* diamond-cubic Ge [Fd-3m], (001) biaxial strain, ε = -1.5%: LAK energy relative to the unstrained cell 4.628 meV/atom, mean in-plane stress, positive in tension -2.075 GPa